α-CsPbI3 (Pm-3m): calculated and measured properties

Lattice constant a. Experiment gives 6.289 Å (cubic perovskite). Calculations give 6.407 Å with DFT-PBE, 6.348 Å with DFT-r2SCAN and 6.261 Å with DFT-PBEsol.